Formula  Symmetry  Case  Functional  Remark  E_form [eV]
NiCo5NbTa  P4/mmm  neutral nickel vacancy (V_Ni), 32-atom cell, from the pure elements  r2SCAN-L  doubtful: it includes the strain energy of another functional's geometry  2.02
In3MoZr4  P4/mmm  neutral indium vacancy (V_In) (12-fold site), 32-atom cell, from the pure elements  DFT (PBEsol)  -  2.08
Sn2NiCu3Ag2  Pm  neutral copper on the silver site (Cu_Ag) (next to 2 Ag, 6 Cu and 4 Sn), 32-atom cell, from the pure elements  r2SCAN meta-GGA  -  -0.23
ordered Ge0.875Si0.125  Pm  neutral silicon on the germanium site (Si_Ge) (site 6 of 7), 32-atom cell, Si-rich  SG4  doubtful: it includes the strain energy of another functional's geometry  0.06
AlMo4W2Ti  R-3m  neutral aluminum on the titanium site (Al_Ti), 32-atom cell, from the pure elements  r2SCAN+rVV10+SOC  -  0.68
Ga2InP2As  P3m1  neutral gallium vacancy (V_Ga) (site 3 of 4), 36-atom cell, from the pure elements  DFT-LDA  doubtful: it includes the strain energy of another functional's geometry  3.53
Ni  -  neutral hydrogen at an interstitial site (H_i), 27-atom cell, from the pure elements  r2SCAN meta-GGA  -  0.19
ordered Sn0.0625Ge0.75Si0.1875  Pm  neutral silicon vacancy (V_Si) (site 1 of 3), 32-atom cell, from the pure elements  optB88-vdW  -  1.89
Zn3Cd3S4Se2  P1  neutral selenium on the sulfur site (Se_S) (site 1 of 2), 36-atom cell, from the pure elements  PBEsol+D3  doubtful: it includes the strain energy of another functional's geometry  0.35
Ni7Mo  P-6m2  neutral molybdenum on the nickel site (Mo_Ni) (site 3 of 3), 24-atom cell, Mo-rich  DFT (PBEsol)  -  0.32
RhIrBaSi2  I-4m2  neutral rhodium vacancy (V_Rh), 25-atom cell, from the pure elements  DFT (PBEsol)  -  2.37
Sn4AuNi  P4/mmm  neutral carbon at an interstitial site (C_i), 24-atom cell, from the pure elements  r2SCAN meta-GGA  -  3.25
ordered YGa1.5Al1.5  Pmmm  neutral gallium on the yttrium site (Ga_Y), 32-atom cell, from the pure elements  DFT (PBEsol)  -  2.86
Sn2CaS5  Pmmn  neutral calcium vacancy (V_Ca), 32-atom cell, from the pure elements  HSE06+D3(BJ)  doubtful: it includes the strain energy of another functional's geometry  7.37
CsNaHgTe2  I-4m2  neutral Hg vacancy, 45-atom cell, from the pure elements  SevenNet-0 (machine-learned potential)  -  0.49
ZnTiNb2O8  P2  neutral Ti-on-Nb antisite (4-fold site), 24-atom cell, from the pure elements  r2SCAN meta-GGA  doubtful: the cell's symmetry or starting geometry may have kept it from a lower structure  1.54
La3SeO3  R-3  neutral lanthanum interstitial (La_i), 28-atom cell, from the pure elements  r2SCAN+D4  -  3.93
Al6Ni2CoRu3  I4/mmm  neutral nickel vacancy (V_Ni), 24-atom cell, from the pure elements  DFT (PBEsol)  -  1.87
ordered Mg0.5Zn0.5La2  P4/mmm  neutral magnesium on the zinc site (Mg_Zn), 24-atom cell, from the pure elements  r2SCAN+SOC  doubtful: it includes the strain energy of another functional's geometry  0.52
Pd6Sn2Te  P-62m  neutral Sn vacancy, 27-atom cell, from the pure elements  HSE06 hybrid DFT  doubtful: it includes the strain energy of another functional's geometry  2.21
MgLa2Ni3Sb4  P-4m2  neutral La vacancy, 30-atom cell, from the pure elements  MS-B86bl  doubtful: it includes the strain energy of another functional's geometry  3.42
SnCdCu2S3Se  Cm  neutral sulfur interstitial (S_i), 32-atom cell, from the pure elements  r2SCAN+rVV10  doubtful: it includes the strain energy of another functional's geometry  1.50
Zn7CdS6Se2  P3m1  neutral lithium at an interstitial site (Li_i), 48-atom cell, from the pure elements  r2SCAN meta-GGA  -  0.95
BiZnCu  F-43m  neutral zinc on the bismuth site (Zn_Bi), 24-atom cell, from the pure elements  DFT (PBEsol)  -  0.18
YbCoIn5  P4/mmm  neutral In vacancy (12-fold site), 28-atom cell, from the pure elements  PET-OMat-S (machine-learned potential)  -  0.84
Pd2ScLa  P4/mmm  neutral lanthanum on the palladium site (La_Pd), 32-atom cell, from the pure elements  r2SCAN+SOC  -  2.62
Sc4InGeC2  P-6m2  neutral In-on-Sc antisite (site 1 of 2), 32-atom cell, from the pure elements  DFT (PBEsol)  -  2.41
PdZrSc2  P4/mmm  neutral scandium vacancy (V_Sc), 32-atom cell, from the pure elements  HSE06 hybrid DFT  doubtful: it includes the strain energy of another functional's geometry  2.26
BiY6Mg5  Immm  neutral yttrium vacancy (V_Y) (next to 2 Bi, 6 Mg and 6 Y), 24-atom cell, from the pure elements  r2SCAN+SOC  doubtful: it includes the strain energy of another functional's geometry  1.48
CuSbF6  R-3  neutral fluorine interstitial (F_i), 32-atom cell, from the pure elements  DFT (PBEsol)  doubtful: it relaxed to a cell whose proportions differ from the given one's by over 8%  -1.36
Al7Ag5Y  C2  neutral aluminum on the silver site (Al_Ag) (next to 4 Ag and 6 Al), 26-atom cell, from the pure elements  MACE-MPA-0 (machine-learned potential)  -  0.20
ZnCd6S2Se5  R3m  neutral cadmium vacancy (V_Cd) (site 5 of 6), 42-atom cell, from the pure elements  DFT-LDA  doubtful: it includes the strain energy of another functional's geometry  3.96